Calculated properties

| formula | space group | theory | result |
|---|---|---|---|
| monoclinic Cl<sub>4</sub>NaTlZn | P2<sub>1</sub>/m, monoclinic | r2SCAN+rVV10 | ⟨q<sub>Bader</sub>⟩(Na) 0.89 e; ⟨q<sub>Bader</sub>⟩(Tl) 0.79 e; ⟨q<sub>Bader</sub>⟩(Zn) 1.14 e; ⟨q<sub>Bader</sub>⟩(Cl) -0.71 e |
| rhombohedral BaI<sub>8</sub>Rb<sub>3</sub>Tl<sub>3</sub> | R-3m, rhombohedral | r2SCAN+rVV10 | ⟨q<sub>Bader</sub>⟩(Rb) 0.82 e; ⟨q<sub>Bader</sub>⟩(Tl) 0.60 e; ⟨q<sub>Bader</sub>⟩(Ba) 1.49 e; ⟨q<sub>Bader</sub>⟩(I) -0.72 e |
| SrPuI6 | C2/c | r2SCAN+rVV10 | ⟨q<sub>Bader</sub>⟩(Sr) 1.53 e; ⟨q<sub>Bader</sub>⟩(Pu) 1.84 e; ⟨q<sub>Bader</sub>⟩(I) -0.56 e |
| monoclinic GeMoO<sub>5</sub>Sr | C2/c, monoclinic | r2SCAN+U | ⟨q<sub>Bader</sub>⟩(Sr) 1.67 e; ⟨q<sub>Bader</sub>⟩(Ge) 2.45 e; ⟨q<sub>Bader</sub>⟩(Mo) 2.39 e; ⟨q<sub>Bader</sub>⟩(O) -1.30 e |
| L12 Rh<sub>3</sub>Th | - | r2SCAN meta-GGA | ⟨q<sub>Bader</sub>⟩(Th) 1.68 e; ⟨q<sub>Bader</sub>⟩(Rh) -0.56 e |
| monoclinic F<sub>8</sub>Ge<sub>2</sub>Ti | C2/m, monoclinic | r2SCAN+U+rVV10 | ⟨q<sub>Bader</sub>⟩(Ti) 2.59 e; ⟨q<sub>Bader</sub>⟩(Ge) 1.59 e; ⟨q<sub>Bader</sub>⟩(F) -0.72 e |
| orthorhombic CaNbO<sub>3</sub> | - | r2SCAN meta-GGA | ⟨q<sub>Bader</sub>⟩(Ca) 1.60 e; ⟨q<sub>Bader</sub>⟩(Nb) 2.48 e; ⟨q<sub>Bader</sub>⟩(O) -1.36 e |
| orthorhombic BiO<sub>6</sub>Rh<sub>3</sub> | Cmmm, orthorhombic | r2SCAN meta-GGA | ⟨q<sub>Bader</sub>⟩(Bi) 1.99 e; ⟨q<sub>Bader</sub>⟩(Rh) 1.32 e; ⟨q<sub>Bader</sub>⟩(O) -0.99 e |
| MnPd2Te6 | C2/m | r2SCAN+rVV10 | ⟨q<sub>Bader</sub>⟩(Mn) 0.86 e; ⟨q<sub>Bader</sub>⟩(Pd) -0.15 e; ⟨q<sub>Bader</sub>⟩(Te) -0.09 e |
| tetragonal IrMn<sub>6</sub>Ru | P4/m, tetragonal | r2SCAN meta-GGA | ⟨q<sub>Bader</sub>⟩(Mn) 0.43 e; ⟨q<sub>Bader</sub>⟩(Ru) -1.03 e; ⟨q<sub>Bader</sub>⟩(Ir) -1.56 e |
| orthorhombic Ag<sub>6</sub>BaCa<sub>5</sub> | Cmmm, orthorhombic | r2SCAN meta-GGA | ⟨q<sub>Bader</sub>⟩(Ba) 1.06 e; ⟨q<sub>Bader</sub>⟩(Ca) 1.34 e; ⟨q<sub>Bader</sub>⟩(Ag) -1.29 e |
| monoclinic CaGaGeNSr | P2<sub>1</sub>/m, monoclinic | r2SCAN meta-GGA | ⟨q<sub>Bader</sub>⟩(Sr) 1.42 e; ⟨q<sub>Bader</sub>⟩(Ca) 1.44 e; ⟨q<sub>Bader</sub>⟩(Ga) 0.30 e; ⟨q<sub>Bader</sub>⟩(Ge) -1.34 e; ⟨q<sub>Bader</sub>⟩(N) -1.83 e |
| Sr3Fe2GaO9 | P-3m1 | r2SCAN+U | ⟨q<sub>Bader</sub>⟩(Sr) 1.63 e; ⟨q<sub>Bader</sub>⟩(Fe) 1.98 e; ⟨q<sub>Bader</sub>⟩(Ga) 2.02 e; ⟨q<sub>Bader</sub>⟩(O) -1.21 e |
| RhPtB | Fdd2 | r2SCAN meta-GGA | ⟨q<sub>Bader</sub>⟩(Rh) -0.03 e; ⟨q<sub>Bader</sub>⟩(Pt) -0.22 e; ⟨q<sub>Bader</sub>⟩(B) 0.24 e |
| rhombohedral C<sub>2</sub>FSc<sub>4</sub> | R-3m, rhombohedral | r2SCAN meta-GGA | ⟨q<sub>Bader</sub>⟩(Sc) 1.42 e; ⟨q<sub>Bader</sub>⟩(C) -2.30 e; ⟨q<sub>Bader</sub>⟩(F) -0.93 e |
| monoclinic Cr<sub>2</sub>Se<sub>6</sub>Tl<sub>3</sub>U | C2/m, monoclinic | r2SCAN+rVV10 | ⟨q<sub>Bader</sub>⟩(Tl) 0.52 e; ⟨q<sub>Bader</sub>⟩(Cr) 1.21 e; ⟨q<sub>Bader</sub>⟩(U) 1.92 e; ⟨q<sub>Bader</sub>⟩(Se) -0.98 e |